Computed values

compound & space group & system & theory & remark & isotropic component of the ¹⁷⁷Hf hyperfine tensor [MHz] & ¹⁷⁷Hf dipolar HFC A$_{dip}$ (A∥ = A$_{iso}$ + 2A_dip) [MHz] \\
\hline
monoclinic HfO2 & P21/c & Mo on Hf's site, charge -1, spin 3/2, about C1 symmetry, nucleus: Hf with 7 O at 2.05 to 2.24 Å, 3.16 Å from the atom with the most spin & r²SCAN on HSE06 geometries & hardly checked against measurements for such a metal; the isotropic part lacks core polarization & 7.54 & -0.16 \\